Simulation summary

[optB86b-vdW] IrGeP (Pmn21, no. 31), (100)-oriented surface, 10.1-Å-thick slab (remark: doubtful: it includes the strain energy of another functional's geometry): surface formation energy = 1.86 J/m²
[HSE06] LiYS2 (I41/amd), (101) surface, 9.7 Å film: conduction band minimum below the vacuum level = 3.09 eV
[MACE-MPA-0 (machine-learned potential)] B2 GdAl (Pm-3m, no. 221), (110)-oriented surface, 7.6-Å-thick slab: surface formation energy = 1.02 J/m²
[BEEF-vdW] As2O3 (C2), sheet, 3 layers: conduction band minimum below the vacuum level = 2.34 eV
[PBEsol] Pb3SeTe2 (Pmmn): E_f = -0.41 eV/atom
[r2SCAN] Cs3KRb2S6 (Imm2, no. 44): ρ_calc = 2.776 g/cm³, average distance from each atom to its closest neighbor = 2.744 Å, a-axis lattice constant = 7.236 Å, b-axis length = 15.13 Å, c lattice constant = 8.753 Å, mean nearest-neighbour (NN) distance of rubidium for a coordination number of 6 = 3.437 Å
[HSE06] YAu2GaAl (P4/nmm, no. 129), neutral Al vacancy, 30-atom simulation cell: DOS near EF (about ±0.4 eV) = 0.411 states/eV per atom
[HSEsol] KScRu2O6 (Imm2, no. 44), (100)-oriented surface, 5.6-Å-thick slab: magnetic moment = 0.40 Bohr magnetons per atom
[TASK] MgLaNiAl, (110)-oriented film, ≈8-Å-thick layer, indices in the ordered crystal's lattice basis: DOS near EF (about ±0.2 eV) = 0.632 states/eV per atom
[rVV10] HfSbSe4 (C2/m, no. 12), 2D slab, 4L: DOS near EF (about ±0.2 eV) = 0.465 states/eV per atom
[HSE12] MoN (P63/mmc): DOS near EF (about ±0.4 eV) = 0.273 states/eV per atom
[SevenNet-l3i5 (machine-learned potential)] Cs2TeCl4Br2 (I4/mmm, no. 139), neutral Cs vacancy, 36-atom simulation cell, with respect to the elemental phases: defect formation energy = 3.69 eV